compound; theory; remark; adatom energy at the step bottom relative to the terrace [eV]
a single Ir adatom at a close-packed step of Au(100); RPBE; "the adatom is metastable, as it's lower once it enters or rearranges the surface; functionals disagree on its spin"; -0.160